* monoclinic InN6Sc2Y3 in P2/m, neutral Sc-on-Y antisite (Sc_Y) (site 2 of 2), 24-site supercell, all Δμ = 0 relative to the elemental phases: MS2 (remark: doubtful: it includes the strain energy of another functional's geometry) E_f -0.48 eV
* monoclinic NiSi4Ti in C2/m, neutral Ni-on-Si antisite (Ni_Si) (next to 3 Si and 4 Ti), 36-site supercell, all Δμ = 0 relative to the elemental phases: BEEF-vdW (remark: doubtful: it includes the strain energy of another functional's geometry) E_f 0.48 eV
* orthorhombic Pd5PtZr2 in Pbam, neutral Pt vacancy (V_Pt), 32-site supercell, all Δμ = 0 relative to the elemental phases: MS-PBEl (remark: doubtful: it includes the strain energy of another functional's geometry) E_f 2.86 eV
* monoclinic Pt2S2Se4Sn in Cm, neutral Sn-on-Pt antisite (Sn_Pt) (next to 6 Se), 36-site supercell, all Δμ = 0 relative to the elemental phases: r2SCAN+D3(BJ) E_f 0.02 eV
* cubic Co7Mn in Fm-3m, neutral Co-on-Mn antisite (Co_Mn), Co-rich limit, 32-atom supercell: DFT-r2SCAN (remark: doubtful) E_f -0.41 eV
* monoclinic F5Pd in C2/c, neutral F vacancy (V_F) (site 3 of 3), Pd-rich limit, 36-atom supercell: rev-vdW-DF2 (remark: doubtful: it includes the strain energy of another functional's geometry) E_f 0.11 eV
* In2Al3As3Sb2 in Imm2, neutral Sb vacancy (next to 4 In), 50-atom cell, from the pure elements: DFT-PBEsol E_f 0.92 eV
* triclinic Ni2PtRuSi8 in P-1, neutral Ni-on-Si antisite (Ni_Si) (next to 3 Ni, 1 Ru and 6 Si), 36-site supercell, all Δμ = 0 relative to the elemental phases: DFT-HSE06 (remark: doubtful: it includes the strain energy of another functional's geometry) E_f -0.02 eV
* MnCo2Si in P4/mmm, neutral Si vacancy, 32-atom cell, from the pure elements: DFT-r2SCAN E_f 4.11 eV
* orthorhombic Ge2ScY in Pmc21, neutral Ge vacancy (V_Ge) (next to 2 Ge, 3 Sc and 4 Y), 32-site supercell, all Δμ = 0 relative to the elemental phases: DFT-PBEsol E_f 2.45 eV
* monoclinic As2CuY in C2/m, neutral O at an interstitial site (O_i), 32-site supercell, all Δμ = 0 relative to the elemental phases: DFT-PBEsol E_f -1.72 eV
* orthorhombic AlFe2Pt3 in Cmmm, neutral Al-on-Fe antisite (Al_Fe) (site 1 of 3), 36-site supercell, all Δμ = 0 relative to the elemental phases: DFT-r2SCAN (remark: doubtful: it includes the strain energy of another functional's geometry) E_f -1.72 eV
* tetragonal BCu2Rh4Sc2 in I4/mmm, neutral Sc-on-Rh antisite (Sc_Rh), 36-site supercell, all Δμ = 0 relative to the elemental phases: PET-OMat-S (machine-learned potential) E_f 1.10 eV
* tetragonal Br5In2K3 in I4/mmm, neutral K vacancy (V_K) (site 2 of 2), 30-site supercell, all Δμ = 0 relative to the elemental phases: PET-OMat-S (machine-learned potential) E_f 2.80 eV
* trigonal AsCaMg2P in P3m1, neutral Mg vacancy (V_Mg) (next to 1 As and 3 P), 30-site supercell, all Δμ = 0 relative to the elemental phases: PET-OMat-S+D3(BJ) (machine-learned potential) E_f 3.48 eV
* orthorhombic C2Ge3 in Imm2, neutral Ge vacancy (V_Ge) (next to 2 C), Ge-rich limit, 30-atom supercell: DFT-PBEsol (remark: doubtful: it relaxed to a cell whose proportions differ from the given one's by over 8%) E_f 0.65 eV
* hexagonal Ag6Al4Y in P-6m2, neutral H at an interstitial site (H_i), 33-site supercell, all Δμ = 0 relative to the elemental phases: DFT-HSE06 (remark: doubtful: it includes the strain energy of another functional's geometry) E_f 0.49 eV
* Zr2TiPd2Ni2As4 in P1, neutral As-on-Ni antisite (site 1 of 2), 33-atom cell, from the pure elements: DFT-PBEsol E_f 2.91 eV
* tetragonal Ga9Sc2Zr in P4/mmm, neutral O at an interstitial site (O_i), 24-site supercell, all Δμ = 0 relative to the elemental phases: mBEEF (remark: doubtful: it includes the strain energy of another functional's geometry) E_f -1.84 eV
* trigonal Al3Ga2InP6 in P3m1, neutral Al-on-In antisite (Al_In), 48-site supercell, all Δμ = 0 relative to the elemental phases: DFT-r2SCAN E_f -1.01 eV
* orthorhombic Mo3ReS4Se4 in Imm2, neutral Re interstitial (Re_i), 24-site supercell, all Δμ = 0 relative to the elemental phases: DFT-HSE06 (remark: doubtful: it includes the strain energy of another functional's geometry) E_f 3.98 eV
* tetragonal Ag2Au9Mn in P4/mmm, neutral H at an interstitial site (H_i), 24-site supercell, all Δμ = 0 relative to the elemental phases: vdW-DF-C09 (remark: not the ground state; doubtful: it includes the strain energy of another functional's geometry) E_f 0.77 eV
* orthorhombic AlCuTi in Amm2, neutral Ti vacancy (V_Ti) (next to 5 Al, 7 Cu and 4 Ti), 36-site supercell, all Δμ = 0 relative to the elemental phases: DFT (LDA) (remark: doubtful: it includes the strain energy of another functional's geometry) E_f 2.70 eV
* hexagonal Rh2Ta in P63/mmc, neutral Ta vacancy (V_Ta), Rh-rich limit, 36-atom supercell: MACE-MPA-0 (machine-learned potential) E_f -0.20 eV